Calculated properties

the gas-phase reaction TaCl2(OH)3 → TaCl(OH)3 + Cl
functional: a collision-limit estimate on CCSD(T)//PBE0-D3(BJ)
remark: not checked against measurements
common logarithm of an upper bound on the high-pressure-limit rate constant in s⁻¹ at 200 °C: -28.2
common logarithm of an upper bound on the high-pressure-limit rate constant in s⁻¹ at 300 °C: -20.2
common logarithm of an upper bound on the high-pressure-limit rate constant in s⁻¹ at 400 °C: -14.6

gas-phase reaction GaBr2 → GaBr + Br
functional: a collision-limit estimate on r2SCAN-D4//PBE0-D3(BJ)
remark: not checked against measurements
common logarithm of an upper bound on the high-pressure-limit rate constant in s⁻¹ at 200 °C: -3.8
common logarithm of an upper bound on the high-pressure-limit rate constant in s⁻¹ at 300 °C: -0.5
common logarithm of an upper bound on the high-pressure-limit rate constant in s⁻¹ at 400 °C: 1.8

gas-phase reaction SiH3(NMe2) → SiH2(NMe2) + H
functional: a collision-limit estimate on r2SCAN-D4//PBE0-D3(BJ)
remark: not checked against measurements
common logarithm of an upper bound on the high-pressure-limit rate constant in s⁻¹ at 200 °C: -22.1
common logarithm of an upper bound on the high-pressure-limit rate constant in s⁻¹ at 300 °C: -15.3
common logarithm of an upper bound on the high-pressure-limit rate constant in s⁻¹ at 400 °C: -10.5

gas-phase reaction WF5(NHMe) → WF5 + NHMe
functional: a collision-limit estimate on ωB97M-V//PBE0-D3(BJ)
remark: not checked against measurements
common logarithm of an upper bound on the high-pressure-limit rate constant in s⁻¹ at 200 °C: -13.2
common logarithm of an upper bound on the high-pressure-limit rate constant in s⁻¹ at 300 °C: -7.4
common logarithm of an upper bound on the high-pressure-limit rate constant in s⁻¹ at 400 °C: -3.3

gas-phase reaction MnCp(vtms)(CO)2 → MnCp(CO)2 + SiMe3(vinyl), vtms: vinyltrimethylsilane
functional: a collision-limit estimate on ωB97M(2)//PBE0-D3(BJ)
remark: not checked against measurements; far from the other functionals; a ground state's spin is unsure
common logarithm of an upper bound on the high-pressure-limit rate constant in s⁻¹ at 200 °C: -5.4
common logarithm of an upper bound on the high-pressure-limit rate constant in s⁻¹ at 300 °C: -0.8
common logarithm of an upper bound on the high-pressure-limit rate constant in s⁻¹ at 400 °C: 2.5

gas-phase reaction GeH3(SiH3) → GeH2(SiH3) + H
functional: a collision-limit estimate on ωB97M-V//PBE0-D3(BJ)
remark: not checked against measurements
common logarithm of an upper bound on the high-pressure-limit rate constant in s⁻¹ at 200 °C: -20.2
common logarithm of an upper bound on the high-pressure-limit rate constant in s⁻¹ at 300 °C: -13.7
common logarithm of an upper bound on the high-pressure-limit rate constant in s⁻¹ at 400 °C: -9.0

the gas-phase reaction [AlCl2(SH)]2 → 2 AlCl2(SH)
functional: a collision-limit estimate on ωB97M-V//PBE0-D3(BJ)
remark: not checked against measurements
common logarithm of an upper bound on the high-pressure-limit rate constant in s⁻¹ at 200 °C: 1.8
common logarithm of an upper bound on the high-pressure-limit rate constant in s⁻¹ at 300 °C: 5.1
common logarithm of an upper bound on the high-pressure-limit rate constant in s⁻¹ at 400 °C: 7.4

gas-phase reaction Ti(nBu)Cl3 → TiCl3 + nBu
functional: a collision-limit estimate on CCSD(T)//PBE0-D3(BJ)
remark: not checked against measurements
common logarithm of an upper bound on the high-pressure-limit rate constant in s⁻¹ at 200 °C: -5.0
common logarithm of an upper bound on the high-pressure-limit rate constant in s⁻¹ at 300 °C: -0.7
common logarithm of an upper bound on the high-pressure-limit rate constant in s⁻¹ at 400 °C: 2.3

gas-phase reaction WCl5(NHtBu) → WCl5 + NHtBu
functional: a collision-limit estimate on ωB97M-V//PBE0-D3(BJ)
remark: not checked against measurements; unsure, as CCSD(T) disagrees; spin-orbit coupling is treated only roughly
common logarithm of an upper bound on the high-pressure-limit rate constant in s⁻¹ at 200 °C: -0.9
common logarithm of an upper bound on the high-pressure-limit rate constant in s⁻¹ at 300 °C: 2.7
common logarithm of an upper bound on the high-pressure-limit rate constant in s⁻¹ at 400 °C: 5.2

gas-phase reaction InH3(py) → InH3 + pyridine, py: pyridine
functional: a collision-limit estimate on ωB97M-V//PBE0-D3(BJ)
remark: not checked against measurements
common logarithm of an upper bound on the high-pressure-limit rate constant in s⁻¹ at 200 °C: 8.4
common logarithm of an upper bound on the high-pressure-limit rate constant in s⁻¹ at 300 °C: 9.9
common logarithm of an upper bound on the high-pressure-limit rate constant in s⁻¹ at 400 °C: 11.0

gas-phase reaction Hf(OMe)4(OH2) → Hf(OMe)4 + H2O
functional: a collision-limit estimate on ωB97M(2)//PBE0-D3(BJ)
remark: not checked against measurements
common logarithm of an upper bound on the high-pressure-limit rate constant in s⁻¹ at 200 °C: 11.9
common logarithm of an upper bound on the high-pressure-limit rate constant in s⁻¹ at 300 °C: 12.7

gas-phase reaction SnMe3(nBu) → SnMe3 + nBu
functional: a collision-limit estimate on ωB97M(2)//PBE0-D3(BJ)
remark: not checked against measurements
common logarithm of an upper bound on the high-pressure-limit rate constant in s⁻¹ at 200 °C: -11.6
common logarithm of an upper bound on the high-pressure-limit rate constant in s⁻¹ at 300 °C: -6.1
common logarithm of an upper bound on the high-pressure-limit rate constant in s⁻¹ at 400 °C: -2.2

the gas-phase reaction Sr(OtBu)2 → Sr(OtBu) + OtBu
functional: a collision-limit estimate on r2SCAN-D4//PBE0-D3(BJ)
remark: not checked against measurements
common logarithm of an upper bound on the high-pressure-limit rate constant in s⁻¹ at 200 °C: -22.8
common logarithm of an upper bound on the high-pressure-limit rate constant in s⁻¹ at 300 °C: -15.6
common logarithm of an upper bound on the high-pressure-limit rate constant in s⁻¹ at 400 °C: -10.6

gas-phase reaction SnCl2(NMe3) → SnCl2 + NMe3
functional: a collision-limit estimate on ωB97M(2)//PBE0-D3(BJ)
remark: not checked against measurements
common logarithm of an upper bound on the high-pressure-limit rate constant in s⁻¹ at 200 °C: 5.8
common logarithm of an upper bound on the high-pressure-limit rate constant in s⁻¹ at 300 °C: 7.9
common logarithm of an upper bound on the high-pressure-limit rate constant in s⁻¹ at 400 °C: 9.5

the gas-phase reaction CoF → Co + F
functional: a collision-limit estimate on r2SCAN-D4//PBE0-D3(BJ)
remark: not checked against measurements
common logarithm of an upper bound on the high-pressure-limit rate constant in s⁻¹ at 200 °C: -34.2
common logarithm of an upper bound on the high-pressure-limit rate constant in s⁻¹ at 300 °C: -25.5
common logarithm of an upper bound on the high-pressure-limit rate constant in s⁻¹ at 400 °C: -19.4

gas-phase reaction [InCl2(OEt)]2 → 2 InCl2(OEt)
functional: a collision-limit estimate on r2SCAN-D4//PBE0-D3(BJ)
remark: not checked against measurements
common logarithm of an upper bound on the high-pressure-limit rate constant in s⁻¹ at 200 °C: -5.7
common logarithm of an upper bound on the high-pressure-limit rate constant in s⁻¹ at 300 °C: -1.1
common logarithm of an upper bound on the high-pressure-limit rate constant in s⁻¹ at 400 °C: 2.1

gas-phase reaction SnH3(OEt) → SnH3 + OEt
functional: a collision-limit estimate on ωB97M-V//PBE0-D3(BJ)
remark: not checked against measurements
common logarithm of an upper bound on the high-pressure-limit rate constant in s⁻¹ at 200 °C: -16.0
common logarithm of an upper bound on the high-pressure-limit rate constant in s⁻¹ at 300 °C: -9.9
common logarithm of an upper bound on the high-pressure-limit rate constant in s⁻¹ at 400 °C: -5.6

gas-phase reaction GaEt3(OH2) → GaEt3 + H2O
functional: a collision-limit estimate on ωB97M(2)//PBE0-D3(BJ)
remark: not checked against measurements
common logarithm of an upper bound on the high-pressure-limit rate constant in s⁻¹ at 200 °C: 12.7

gas-phase reaction [In(OtBu)3]2 → 2 In(OtBu)3
functional: a collision-limit estimate on PBE0-D3(BJ)
remark: not checked against measurements
common logarithm of an upper bound on the high-pressure-limit rate constant in s⁻¹ at 200 °C: -4.3
common logarithm of an upper bound on the high-pressure-limit rate constant in s⁻¹ at 300 °C: 0.1
common logarithm of an upper bound on the high-pressure-limit rate constant in s⁻¹ at 400 °C: 3.1

gas-phase reaction SH2 → SH + H
functional: a collision-limit estimate on PBE0-D3(BJ)
remark: not checked against measurements
common logarithm of an upper bound on the high-pressure-limit rate constant in s⁻¹ at 200 °C: -24.8
common logarithm of an upper bound on the high-pressure-limit rate constant in s⁻¹ at 300 °C: -17.6
common logarithm of an upper bound on the high-pressure-limit rate constant in s⁻¹ at 400 °C: -12.6

gas-phase reaction TaCl4(OEt) → TaCl3(OEt) + Cl
functional: a collision-limit estimate on PBE0-D3(BJ)
remark: not checked against measurements
common logarithm of an upper bound on the high-pressure-limit rate constant in s⁻¹ at 200 °C: -24.6
common logarithm of an upper bound on the high-pressure-limit rate constant in s⁻¹ at 300 °C: -17.3
common logarithm of an upper bound on the high-pressure-limit rate constant in s⁻¹ at 400 °C: -12.3

gas-phase reaction AlH3(OMe2) → AlH3 + Me2O
functional: a collision-limit estimate on CCSD(T)//PBE0-D3(BJ)
remark: not checked against measurements
common logarithm of an upper bound on the high-pressure-limit rate constant in s⁻¹ at 200 °C: 6.0
common logarithm of an upper bound on the high-pressure-limit rate constant in s⁻¹ at 300 °C: 7.8
common logarithm of an upper bound on the high-pressure-limit rate constant in s⁻¹ at 400 °C: 9.1

gas-phase reaction ZnMe(CH2tBu) → ZnMe + CH2tBu
functional: a collision-limit estimate on r2SCAN-D4//PBE0-D3(BJ)
remark: not checked against measurements
common logarithm of an upper bound on the high-pressure-limit rate constant in s⁻¹ at 200 °C: -11.1
common logarithm of an upper bound on the high-pressure-limit rate constant in s⁻¹ at 300 °C: -5.9
common logarithm of an upper bound on the high-pressure-limit rate constant in s⁻¹ at 400 °C: -2.1

gas-phase reaction MgCl(OtBu) → MgCl + OtBu
functional: a collision-limit estimate on r2SCAN-D4//PBE0-D3(BJ)
remark: not checked against measurements
common logarithm of an upper bound on the high-pressure-limit rate constant in s⁻¹ at 200 °C: -22.8
common logarithm of an upper bound on the high-pressure-limit rate constant in s⁻¹ at 300 °C: -15.6
common logarithm of an upper bound on the high-pressure-limit rate constant in s⁻¹ at 400 °C: -10.5

gas-phase reaction Fe(dmbd)(CO)3 → Fe(CO)3 + dmbd, dmbd: 2,3-dimethylbutadiene
functional: a collision-limit estimate on ωB97M(2)//PBE0-D3(BJ)
remark: not checked against measurements; far from the other functionals
common logarithm of an upper bound on the high-pressure-limit rate constant in s⁻¹ at 200 °C: -24.6
common logarithm of an upper bound on the high-pressure-limit rate constant in s⁻¹ at 300 °C: -16.6
common logarithm of an upper bound on the high-pressure-limit rate constant in s⁻¹ at 400 °C: -11.0

the gas-phase reaction [AgBr]2 → 2 AgBr
functional: a collision-limit estimate on PBE0-D3(BJ)
remark: not checked against measurements
common logarithm of an upper bound on the high-pressure-limit rate constant in s⁻¹ at 200 °C: -3.1
common logarithm of an upper bound on the high-pressure-limit rate constant in s⁻¹ at 300 °C: 0.4
common logarithm of an upper bound on the high-pressure-limit rate constant in s⁻¹ at 400 °C: 2.8

the gas-phase reaction In(OAc) → In + OAc
functional: a collision-limit estimate on PBE0-D3(BJ)
remark: not checked against measurements; spin-orbit coupling is treated only roughly
common logarithm of an upper bound on the high-pressure-limit rate constant in s⁻¹ at 200 °C: -28.4
common logarithm of an upper bound on the high-pressure-limit rate constant in s⁻¹ at 300 °C: -20.7
common logarithm of an upper bound on the high-pressure-limit rate constant in s⁻¹ at 400 °C: -15.2

gas-phase reaction [Mg(CF3)2]2 → 2 Mg(CF3)2
functional: a collision-limit estimate on ωB97M(2)//PBE0-D3(BJ)
remark: not checked against measurements; a species has a lower, rearranged form
common logarithm of an upper bound on the high-pressure-limit rate constant in s⁻¹ at 200 °C: -2.0
common logarithm of an upper bound on the high-pressure-limit rate constant in s⁻¹ at 300 °C: 1.6
common logarithm of an upper bound on the high-pressure-limit rate constant in s⁻¹ at 400 °C: 4.1

the gas-phase reaction BMe2(OMe) → BMe(OMe) + Me
functional: a collision-limit estimate on ωB97M-V//PBE0-D3(BJ)
remark: not checked against measurements
common logarithm of an upper bound on the high-pressure-limit rate constant in s⁻¹ at 200 °C: -29.6
common logarithm of an upper bound on the high-pressure-limit rate constant in s⁻¹ at 300 °C: -21.2
common logarithm of an upper bound on the high-pressure-limit rate constant in s⁻¹ at 400 °C: -15.3

gas-phase reaction LaCl2(NiPr2) → LaCl2 + NiPr2
functional: a collision-limit estimate on PBE0-D3(BJ)
remark: not checked against measurements
common logarithm of an upper bound on the high-pressure-limit rate constant in s⁻¹ at 200 °C: -20.3
common logarithm of an upper bound on the high-pressure-limit rate constant in s⁻¹ at 300 °C: -13.3
common logarithm of an upper bound on the high-pressure-limit rate constant in s⁻¹ at 400 °C: -8.4

the gas-phase reaction TiF2(OH)2 → TiF2(OH) + OH
functional: a collision-limit estimate on ωB97M-V//PBE0-D3(BJ)
remark: not checked against measurements
common logarithm of an upper bound on the high-pressure-limit rate constant in s⁻¹ at 200 °C: -29.6
common logarithm of an upper bound on the high-pressure-limit rate constant in s⁻¹ at 300 °C: -21.4
common logarithm of an upper bound on the high-pressure-limit rate constant in s⁻¹ at 400 °C: -15.7

gas-phase reaction InCl2(OMe) → InCl(OMe) + Cl
functional: a collision-limit estimate on ωB97M(2)//PBE0-D3(BJ)
remark: not checked against measurements
common logarithm of an upper bound on the high-pressure-limit rate constant in s⁻¹ at 200 °C: -23.5
common logarithm of an upper bound on the high-pressure-limit rate constant in s⁻¹ at 300 °C: -16.4
common logarithm of an upper bound on the high-pressure-limit rate constant in s⁻¹ at 400 °C: -11.5